Simulation summary

DFT-HSE06 gives tetragonal Pd$_5$AlGe in P4/mmm, tetragonal (keeping the Pd$_5$SnGe lattice) a computed electronic band gap of 0.0 eV. mTASK gives orthorhombic ordered Hf$_{0.5}$Zr$_{0.5}$O$_2$ in Cmmm, orthorhombic (under 12 GPa pressure) a computed electronic band gap of 5.4 eV.